Pb2Mg2As2O8ClF (space group C2) / SevenNet-l3i5 (machine-learned potential) (remark: doubtful: the cell and its end members may not have kept one structure) / ΔE_mix vs. C2/c PbMgAsO₄F and C2/c PbMgAsO₄Cl 8.075 meV/atom